Simulation summary

r²SCAN gives HfNiRu5Zn (Amm2) a calculated electronic band gap of 0.00 eV.